## NbRuPtGa (I-4m2, no. 119)
r²SCAN results
4s orbital population per Ga atom (occupied states): 1.1
gallium 4s band centre (filled states only, Fermi level at zero): -7.79 eV
4p orbital population per Ga atom (occupied states): 2.3
gallium 4p band centre (filled states only, Fermi level at zero): -4.11 eV

## pre-perovskite PbTiO3 (I4/m)
r²SCAN results
conduction-band effective mass parallel to the ab plane: 2.1 m₀
electron effective mass along c: 0.68 m₀

## TiTa2Cr (P4/mmm)
r²SCAN results
ε″ (interband, 0.5 eV): 54
ε″ (interband, 0.75 eV): 31
ε″ (interband, 1 eV): 22
ε″ (interband, 1.25 eV): 23
ε″ (interband, 1.5 eV): 20
ε″ (interband, 2 eV): 22

## ZrPdAuAl (P6_3mc, no. 186)
r²SCAN results
density of states at the Fermi energy: 0.63 per eV per atom

## SrAu2Se2 (I4_1/amd, no. 141)
r2SCAN+rVV10 results
5d orbital population per Au atom (occupied states): 9.6
occupied Au 5d band center relative to the valence band maximum: -3.02 eV
4p orbital population per Se atom (occupied states): 4.9
occupied Se 4p band center relative to the valence band maximum: -2.75 eV

## Sr2Pd6SnAs (R-3m, no. 166)
r²SCAN results
enthalpy of formation: -0.64 eV/atom

## TiNbB3 (Cmcm, no. 63)
r²SCAN results
absorptive part ε2 of the interband dielectric function averaged from 800 to 2500 nm: 36

## Sr5LaSe6 (C2/m)
r2SCAN+rVV10 results
V/N: 29.8 Å^3/atom